| formula | symmetry | case | functional | result |
|---|---|---|---|---|
| O6Si2Zr | C222 | under biaxial strain of +3% in the (001) plane | CHGNet 0.3.0 (machine-learned potential) | volume per atom 17.9 Å3/atom |
| In9Ga3Se6TeS5 | P31m | -2% biaxial strain in the (0001) plane | PBE+D3(BJ) | CBM effective mass 0.13 m_0 |
| CaN2RbSc | P-4m2 | - | r2SCAN meta-GGA | CBM effective mass 0.44 m_0 |
| CrN4NbW2 | P3m1 | under biaxial strain of -2% in the (0001) plane | PET-OMat-S (machine-learned potential) | energy relative to the unstrained structure 17.07 meV atom⁻¹; mean biaxial stress (tension positive) -13.88 GPa |